Calculated properties

r²SCAN run on BiCo2F9 (space group P321, no. 150), substitutional Cl on the F site (Cl_F) (next to 1 Co), 1 in 27 (remark: not the ground state; doubtful: the cells may differ in a second way, such as a distortion that only some of them made, so their differences needn't come from the stated change) finished: lattice parameter c = 7.362 Å, volumetric strain based on volume per atom = 3.088 %
HSE06+D3 run on ordered Hf0.5Zr0.5Se1.5Te0.5 (space group C2/m, no. 12), two-dimensional (2D) nanosheet, 1 layer finished: conduction band minimum below the vacuum level = 4.98 eV
LDA run on Rh2Co, thin film exposing the (0001) face, about 13 Å thick ({111} on the underlying cubic axes), with Ir for the outermost Rh finished: DOS within ~0.2 eV of EF = 1.351 states/eV per atom, spin polarization near the Fermi level = -19.25 %, max. atomic spin moment ms = 1.589 μ_B
mBEEF run on TiRhAl5 (space group P4/mmm, no. 123), neutral Rh-site vacancy (V_Rh), 28-atom cell, from the pure elements (remark: doubtful: it includes the strain energy of another functional's geometry) finished: formation energy E_f = 3.31 eV
PBEsol run on YIrZn (space group Cmcm, no. 63) finished: DOS within ~0.4 eV of EF = 0.488 states/eV per atom
HISS run on Mo4Cr (space group I4/m, no. 87), (110) face, 9.7 Å film (remark: doubtful: it includes the strain energy of another functional's geometry) finished: surface energy per unit area = 3.87 J/m2
LDA run on ordered In0.25Ga0.75P0.75As0.25 (space group Cm, no. 8), substitutional Si on the P site (Si_P) (site 2 of 4), 1 in 12 (remark: doubtful: it includes the strain energy of another functional's geometry) finished: energy of substitution = 1.60 eV
mBEEF run on Ca2Pd2Cu, thin film exposing the (100) face, about 7 Å thick (on the ordered crystal's own axes) finished: work function φ = 3.39 eV